Calculated properties

- Cs2NiCl5 (I4mm), (100) surface, 14.4 Å film: r2SCAN+rVV10 (remark: doubtful: it includes the strain energy of another functional's geometry) specific surface energy 0.19 J m-2
- PdAgZn2 (110) (P4/mmm), 4.0 Å thick layer: vdW-DF2 (remark: doubtful: it includes the strain energy of another functional's geometry) specific surface energy 0.71 J m-2
- Ga3AlP2Sb2 (11-20) (P3m1), 8.2 Å thick layer: DFT (r2SCAN) specific surface energy 0.46 J m-2
- KNaGe2As2 (11-20) (P3m1), 3.8 Å thick layer: PET-OMAD-S (machine-learned potential) specific surface energy 0.45 J m-2
- LiO3 (010) (Imm2), 12.4 Å thick layer: HISS (remark: doubtful: it includes the strain energy of another functional's geometry) specific surface energy 0.46 J m-2
- CdZnS2 (010) (Pmc2_1), 6.9 Å thick layer: PET-OMat-S (machine-learned potential) specific surface energy 0.34 J m-2
- ScTiCu4Al2 (110) (I4_1/amd), 4.3 Å thick layer: DFT-PBEsol specific surface energy 1.84 J m-2
- V5Al3 (100) (I-4m2), 3.7 Å thick layer: WC (remark: doubtful: it includes the strain energy of another functional's geometry) specific surface energy 2.46 J m-2
- HfFe6Sn6 (10-11) (P6/mmm), 12.2 Å thick layer: MACE-MPA-0 (machine-learned potential) (remark: not the ground state) specific surface energy 0.99 J m-2
- Ta2RuNiSi2 (11-20) (R3m), 10.2 Å thick layer: DFT (r2SCAN) specific surface energy 2.58 J m-2
- Cu2GaAsSe4 (100) (I-42m), 8.5 Å thick layer: BEEF-vdW (remark: doubtful: it includes the strain energy of another functional's geometry) specific surface energy 0.48 J m-2
- Cs2RuCl6 (Fm-3m), (110) surface, 10.7 Å film: r2SCAN+D3(BJ) (remark: doubtful: it includes the strain energy of another functional's geometry) specific surface energy 0.16 J m-2
- VCr (Imma), (001) surface, 8.3 Å film: DFT-PBEsol specific surface energy 3.17 J m-2
- layered LiMoO2 (10-10) (R-3m), 4.8 Å thick layer: DFT-PBEsol specific surface energy 1.61 J m-2
- ReO3 (10-10) (P6/mmm), 9.3 Å thick layer: HSE12s+SOC (remark: doubtful: it includes the strain energy of another functional's geometry) specific surface energy 1.27 J m-2
- CaPb4S5 (001) (Immm), 10.4 Å thick layer: DFT (r2SCAN) specific surface energy 0.61 J m-2